Computed values

We ran r2SCAN on a Ge dangling bond (backed by three Si) with added Cl near the interface of SiO2 on relaxed Si0.75Ge0.25(001) (0.6 Å from interface 2 on the Si0.75Ge0.25 side) (remark: one site in one model; shallow levels aren't counted; a lower structure may be missing) and found that its stable charge state for E_F from E_V to E_C in Si0.75Ge0.25 is 0.00 e.
We ran TASK on C on Si's site near the interface of pseudomorphic Si0.75Ge0.25 on Si(001) (d = 2.1 Å from interface 1 into Si0.75Ge0.25, NN: 4 Si) (remark: one site in one model; shallow levels aren't counted) and found that its stable charge state for E_F from E_V to E_C in Si0.75Ge0.25 is 0.00 e.